Calculated properties

At the r2SCAN+rVV10 level, Si on the Cd site in wurtzite CdSe shows a nearest-neighbour Si–Se distance, charge state +2 of 2.32 Å and a silicon displacement from the lattice site in the +2 charge state of 0.01 Å.